| Formula | Space group | Case | Method | Remark | ¹⁷O principal hyperfine coupling constant (smallest in magnitude) [MHz] | ¹⁷O HFC principal value A_ii (second largest in magnitude) [MHz] | ¹⁷O principal hyperfine coupling constant (largest in magnitude) [MHz] | Core contribution to the ¹⁷O Fermi contact term [MHz] |
|---|---|---|---|---|---|---|---|---|
| β-Ga2O3 | C2/m | Be on Ga's site next to Zr on Ga's site, charge +1, spin 1/2, on the Ga site with 4 O at a mean 1.84 Å and the Ga site with 6 O at a mean 2.00 Å, about C1 symmetry, nucleus: O with 1 Be at 1.87 Å and 2 Ga at 2.11 Å, with the most spin | hybrid DFT (HSE06) | - | 80.0 | 81.1 | -319 | 114 |
| monoclinic ZrO2 | P21/c | Hf on Zr's site next to La on Zr's site, charge 0, spin 1/2, about C1 symmetry, nucleus: O with 3 Zr at 2.06 to 2.16 Å, 4.96 Å from the atom with the most spin | hybrid DFT (HSE06) | a lower, rearranged state exists | 0.39 | 0.50 | -6.84 | 1.91 |
| monoclinic HfO2 | P21/c | S on O's site next to Ti on Hf's site, charge -2, spin 1, on the O site with 3 Hf at a mean 2.08 Å, about C1 symmetry, nucleus: O with 3 Hf at 2.09 to 2.21 Å and 1 Ti at 2.16 Å, 2.16 Å from the atom with the most spin | hybrid DFT (HSE06) | - | 1.57 | -1.69 | 3.73 | 0.71 |
| α-quartz SiO2 | P3221 | Hf on Si's site next to P on Si's site, charge 0, spin 1/2, about C1 symmetry, nucleus: O with 1 Si at 1.63 Å, 1 P at 1.73 Å and 1 Hf at 2.82 Å, 1.73 Å from the atom with the most spin | hybrid DFT (HSE06) | this charge is never the stable one | -132 | -134 | -216 | 20.5 |
| corundum (Al2O3) | - | substitutional yttrium impurity at the aluminum site paired with a substitutional calcium impurity at the aluminum site (YAl–CaAl), charge 0, spin 1/2, about C1 symmetry, nucleus: O with 2 Al at 1.84 to 1.91 Å, 1 Y at 2.10 Å and 1 Ca at 2.23 Å, 2.26 Å from the atom with the most spin | hybrid DFT (HSE06) | - | -10.0 | -10.4 | -146 | 37.5 |
| ordered Hf0.5Zr0.5O2 | Pc | substitutional tungsten impurity at the hafnium site (WHf), polar orthorhombic phase, Hf and Zr in alternate (001) planes, charge -2, spin 1, about C1 symmetry, nucleus: O with 1 Hf at 2.03 Å, 2 Zr at 2.08 to 2.81 Å and 1 W at 2.10 Å, 2.1 Å from the atom with the most spin | hybrid DFT (HSE06) | this charge is never the stable one | -0.85 | 1.17 | 7.67 | 1.46 |
| rutile SnO2 | - | substitutional palladium impurity at the tin site (PdSn), charge -1, spin 1/2, about C2h symmetry, nucleus: O with 2 Sn at 1.99 to 2.00 Å and 1 Pd at 2.19 Å, 2.19 Å from the atom with the most spin, mean of 2 alike | hybrid DFT (HSE06) | - | -75.7 | -76.1 | -136 | 15.6 |
| magnesium oxide MgO | - | magnesium vacancy paired with a substitutional titanium impurity at the magnesium site (VMg–TiMg), charge +2, spin 1, about C2v symmetry, nucleus: O with 6 Mg at 2.08 to 2.14 Å, 2.95 Å from the atom with the most spin, mean of 4 alike | hybrid DFT (HSE06) | HSE06, which gave the structure, may spread the hole too far | 1.51 | 1.54 | -6.16 | 2.05 |
| HfSiO4 | I4_1/amd | hafnium vacancy paired with a substitutional titanium impurity at the hafnium site (VHf–TiHf), charge -1, spin 1/2, about C1 symmetry, nucleus: O with 1 Si at 1.69 Å and 1 Hf at 2.36 Å, with the most spin | hybrid DFT (HSE06) | this charge is never the stable one | 85.5 | 88.7 | -302 | 109 |